- amorphous SiO2 with 1.4 free OH per nm², ligand transfer O* + COCl2 → O-COCl* + Cl*, which hands Cl to a top Si atom (originally bonded to 4 O), 1.45 nm² cell: ωB97M-V//r²SCAN+rVV10 (remark: not checked against measurements; one patch of a glass that a learned potential made; the site is in a strained three-membered ring; the surface is metastable, as it has a lower form) adsorption energy of the reactant in the initial state, negative when bound -0.58 eV, product energy with respect to the separated reactants -1.50 eV, minimum ΔE_rxn over the sites sampled (separated reactants → product) -1.78 eV
- otherwise H-covered 3C-SiC(001)-2×1, reaction SiH3Cl(g) → SiH3* + Cl* (dissociative adsorption) at the two atoms of one dimer (bare Si and bare Si), 1.52 nm² cell: rev-vdW-DF2//r²SCAN+rVV10 (remark: not checked against measurements) ΔE_ads before reaction (negative if bound) -0.54 eV, E_rxn (product vs. separated reactants) -2.81 eV
- fluorinated hexagonal wurtzite (P6_3mc) ZnO(101̄0) with 11.9 F/nm², ligand transfer F* + ZrCl4 → Cl* + ZrFCl3, which hands Cl to a top Zn atom (originally bonded to 4 F and 1 O), simulation cell with a 1.34 nm² cross-section parallel to the surface: RPBE//r²SCAN+rVV10 (remark: not checked against measurements; other bonds change too; the surface is metastable, as it has a lower form) adsorption energy of the reactant in the initial state, negative when bound 0.05 eV
- clean Ge(100)-p(2×2) with buckled dimers, reaction N2H4 → NHNH2* + H* (dissociative adsorption), cell cross-section 1.28 nm² parallel to the surface: HSE06-D3(BJ)//r²SCAN+rVV10 (remark: not checked against measurements) ΔE_ads before reaction (negative if bound) -1.37 eV, E_rxn (product vs. separated reactants) -0.88 eV, best-site reaction energy, separated reactants to product (best of the sites found) -1.30 eV